First-principles data

formula & space group & case & theory & result & expt. \\
\hline
Ca2IrCuN2 & Pmmm, No. 47 & - & MACE-MPA-0 (machine-learned potential) & lowest zone-center optical phonon frequency (negative if imaginary) 65.56 cm-1 & - \\
La2Ir2Ni & Immm & +4.5% biaxial strain in the (001) plane & DFT-PBEsol & lowest zone-center optical phonon frequency (negative if imaginary) 60.41 cm-1 & - \\
ilmenite LN & - & - & HISS & lowest zone-center optical phonon frequency (negative if imaginary) 174.6 cm-1 & - \\
MgPd3Pt2 & P-3m1, No. 164 & at the lattice parameters of MgPd3Ag2 & PET-OMat-S (machine-learned potential) & lowest zone-center optical phonon frequency (negative if imaginary) 60.43 cm-1 & - \\
zinc-blende indium(III) antimonide & F-43m, No. 216 & +2% biaxial strain parallel to (001) & DFT-PBEsol & lowest zone-center optical phonon frequency (negative if imaginary) 168.4 cm-1; lattice thermal conductivity (κ_xx + κ_yy + κ_zz)/3 at room temperature 12.98 W/(m K); lattice thermal conductivity perpendicular to the c axis at room temperature 13.20 W/(m K); c-axis lattice thermal conductivity at room temperature 12.53 W/(m K); orientation-averaged phonon thermal conductivity at room temperature for isotopically pure material 13.05 W/(m K) & unstrained InSb (F-43m): thermal conductivity = 0.17 W/(cm K) (273 K), thermal conductivity = 15.9 W/(m K) (298 K); unstrained InSb (sphalerite, F-43m): thermal conductivity = 16 W/(m K) (300 K) \\
boron nitride & P-6m2, No. 187 & +1% strain applied along the [0001] axis & DFT (LDA) & lowest zone-center optical phonon frequency (negative if imaginary) 51.59 cm-1 & - \\
SrPd2GaP & I4mm & - & PET-OMAD-S (machine-learned potential) & lowest zone-center optical phonon frequency (negative if imaginary) 91.87 cm-1 & - \\
GaInSe2 & R3m & - & PET-MAD-S 1.6 (machine-learned potential) & lowest zone-center optical phonon frequency (negative if imaginary) 56.30 cm-1 & - \\
RhSn2 & Fm-3m, No. 225 & - & DFT-HSE06 & lowest zone-center optical phonon frequency (negative if imaginary) 142.9 cm-1 & - \\
hexagonal cadmium telluride & - & -0.5% strain applied along the [0001] axis & bond-order (force field) & lowest zone-center optical phonon frequency (negative if imaginary) 46.53 cm-1 & - \\
Rb2CaMgSb2 & P-4m2, No. 115 & - & DFT-r2SCAN & lowest zone-center optical phonon frequency (negative if imaginary) 57.88 cm-1; lattice thermal conductivity (κ_xx + κ_yy + κ_zz)/3 at room temperature 1.549 W/(m K); lattice thermal conductivity perpendicular to the c axis at room temperature 1.821 W/(m K); c-axis lattice thermal conductivity at room temperature 1.005 W/(m K); orientation-averaged phonon thermal conductivity at room temperature for isotopically pure material 1.565 W/(m K) & - \\
HfIr2B2 & I4/mmm, No. 139 & - & BEEF-vdW & lowest zone-center optical phonon frequency (negative if imaginary) 101.1 cm-1 & - \\
Ca4PbTe5 & I4/mmm, No. 139 & shear strain of +3.6% between the [100] and [001] directions & DFT-r2SCAN & lowest zone-center optical phonon frequency (negative if imaginary) 28.99 cm-1 & - \\
In5AlP4As2 & P3m1, No. 156 & +1.6% biaxial strain parallel to (0001) & GFN1-xTB (tight binding) & lowest zone-center optical phonon frequency (negative if imaginary) 24.18 cm-1 & - \\
Bi2Si2O7 & C2/m, No. 12 & pressurized to 6 GPa & DFT-r2SCAN & lowest zone-center optical phonon frequency (negative if imaginary) 62.79 cm-1; mean electronic dielectric constant ε_∞ 4.042; isotropically averaged refractive index n(λ → ∞) 2.010 & - \\
WAlS4 & Cmmm, No. 65 & - & DFT-HSE06 & lowest zone-center optical phonon frequency (negative if imaginary) -228.2 cm-1 & - \\